Simulation summary

At the rSCAN level, the (11-20) surface plane of CuPt-ordered InGaP2 (6.0 Å thick film) (remark: doubtful: it includes the strain energy of another functional's geometry) shows a specific surface energy of 0.79 J m-2.

According to DFT (r2SCAN), the (110) surface plane of orthorhombic LaSO (Cmce, orthorhombic) (5.4 Å thick film) has a specific surface energy of 0.96 J m-2.

According to r²SCAN+rVV10, the (110) surface plane of tetragonal CoRhAl2 (P4/mmm, tetragonal) (10.4 Å thick film) (remark: doubtful: it includes the strain energy of another functional's geometry) has a specific surface energy of 2.43 J m-2.

According to PBE+D3(BJ), the (111) surface plane of B32 LiZn (17.8 Å thick film) (remark: doubtful: it includes the strain energy of another functional's geometry) has a specific surface energy of 1.06 J m-2.

At the PET-OMat-S (machine-learned potential) level, the (11-20) surface plane of trigonal AlBNSb (P3m1, trigonal) (3.4 Å thick film) shows a specific surface energy of 0.17 J m-2.

According to DFT-PBEsol, the (110) surface plane of tetragonal Li2ClBr (P4/mmm, tetragonal) (10.7 Å thick film) (remark: doubtful: it includes the strain energy of another functional's geometry) has a specific surface energy of 0.22 J m-2.

At the DFT (r2SCAN) level, the (111) surface plane of pyrite-type palladium diselenide (3.7 Å thick film) (remark: doubtful: it includes the strain energy of another functional's geometry) shows a specific surface energy of 0.53 J m-2.

According to SevenNet-0 (machine-learned potential), the (11-20) surface plane of trigonal MgCd3Se2Te2 (P3m1, trigonal) (4.5 Å thick film) has a specific surface energy of 0.17 J m-2.

At the DFT (LDA) level, the (100) surface plane of monoclinic Hf6CN5 (C2/m, monoclinic) (20.3 Å thick film) (remark: doubtful: it includes the strain energy of another functional's geometry) shows a specific surface energy of 1.79 J m-2.

At the revPBE level, the (10-10) surface of NaHg2 (P6/mmm) (13.5 Å film) shows a specific surface energy of 0.69 J m-2.

At the DFT-PBE level, the (100) surface plane of monoclinic NbAs2 (niobium diarsenide) (C2/m, monoclinic) (12.3 Å thick film) shows a specific surface energy of 1.42 J m-2.

At the r²SCAN+rVV10 level, the (11-20) surface plane of rhombohedral InAl4P3As2 (R3m, rhombohedral) (8.0 Å thick film) (remark: doubtful: it includes the strain energy of another functional's geometry) shows a specific surface energy of 0.97 J m-2.

At the DFT-PBEsol level, the (11-20) surface plane of rhombohedral Na4TlCl4Br (R-3m, rhombohedral) (8.1 Å thick film) shows a specific surface energy of 0.27 J m-2.

At the SCAN level, the (010) surface plane of orthorhombic YF3 (yttrium fluoride) (Pnma, orthorhombic) (10.4 Å thick film) (remark: doubtful: it includes the strain energy of another functional's geometry) shows a specific surface energy of 0.59 J m-2.

According to DFT-PBEsol, the (110) surface of TaNbC2 (P4/mmm) (6.7 Å film) has a specific surface energy of 1.78 J m-2.

According to DFT-PBEsol, the (100) surface plane of tetragonal Pb4TeSSe2 (I4/mmm, tetragonal) (15.4 Å thick film) has a specific surface energy of 0.24 J m-2.

According to DFT (LDA), the (110) surface plane of tetragonal Ti4CN3 (P4/mmm, tetragonal) (10.7 Å thick film) (remark: doubtful: it includes the strain energy of another functional's geometry) has a specific surface energy of 1.93 J m-2.

At the DFT-PBE level, the (100) surface plane of orthorhombic MgHgZnTe3 (Imm2, orthorhombic) (4.5 Å thick film) (remark: doubtful: it includes the strain energy of another functional's geometry) shows a specific surface energy of 0.22 J m-2.

According to DFT-PBEsol, the (010) surface plane of orthorhombic InGaAlAs3 (Imm2, orthorhombic) (8.3 Å thick film) (remark: doubtful: it includes the strain energy of another functional's geometry) has a specific surface energy of 0.66 J m-2.

At the DFT-PBE level, the (001) surface plane of orthorhombic Ti2NbCN2 (Immm, orthorhombic) (18.3 Å thick film) (remark: doubtful: it includes the strain energy of another functional's geometry) shows a specific surface energy of 2.44 J m-2.

At the optB86b-vdW level, the (0001) surface plane of rhombohedral Nb2WMo2 (R-3m, rhombohedral) (4.6 Å thick film) (remark: doubtful: it includes the strain energy of another functional's geometry) shows a specific surface energy of 3.51 J m-2.

At the PET-OMat-S (machine-learned potential) level, the (010) surface plane of orthorhombic CdHg2Zn2Te5 (Imm2, orthorhombic) (6.7 Å thick film) shows a specific surface energy of 0.18 J m-2.

At the MACE-MPA-0 (machine-learned potential) level, the (11-20) surface plane of rhombohedral Pb2SSe (R-3m, rhombohedral) (6.5 Å thick film) shows a specific surface energy of 0.44 J m-2.

At the DFT-PBEsol level, the (110) surface plane of tetragonal TaAs (tantalum arsenide) (I41md, tetragonal) (4.9 Å thick film) shows a specific surface energy of 1.76 J m-2.